First-principles data

Mo2Ir3Ni3 (P-6m2) by hybrid DFT (HSE06) (remark: doubtful: it includes the strain energy of another functional's geometry) -> ΔEf -0.15 eV per atom
NpSbS (P4/nmm, #129) by PET-OMat-S (machine-learned potential) -> ΔEf -0.93 eV per atom
barium arsenide BaAs (P6₃/mmc, #194) by hybrid DFT (HSE06) (remark: doubtful: it includes the strain energy of another functional's geometry) -> ΔEf -1.12 eV per atom
hafnium telluride Hf₂Te (Cmcm, #63) by hybrid DFT (HSE06) (remark: doubtful: it includes the strain energy of another functional's geometry) -> ΔEf -0.37 eV per atom
SrMg₂Sb₂O₈ (R3̄, #148) by MACE-MPA-0 (machine-learned potential) -> ΔEf -2.10 eV per atom
wurtzite ZnSe (P63mc) by RPA@r2SCAN -> ΔEf -0.90 eV per atom; vs measured: ZnSe (α, F-43m): formation enthalpy -157.8 kJ/mol, or -0.8177 eV/atom (298.15 K, second-law evaluation, uncertainty 13, torsion-effusion vapour pressure)
hafnium nickel silicide HfNiSi₂ (Pmn2₁, #31) by optB86b-vdW (remark: doubtful: it includes the strain energy of another functional's geometry) -> ΔEf -0.56 eV per atom
copper calcium aluminum selenide CuCaAlSe₃ (Cm, #8) by DFT-PBEsol -> ΔEf -0.93 eV per atom
Sr₂AgAl intermetallic (P2₁/m, #11) by WC -> ΔEf -0.26 eV per atom
Cs₂Rb₂KCuAs₂ (R3̄m, #166) by DFT (r2SCAN) -> ΔEf -0.42 eV per atom
molybdenum vanadium selenide Mo₂VSe₆ (C2/m, #12) by r2SCAN+rVV10 (remark: doubtful: it includes the strain energy of another functional's geometry) -> ΔEf -0.67 eV per atom
Li₃AcBi₂ intermetallic (P3̄m1, #164) by MS0 -> ΔEf -0.77 eV per atom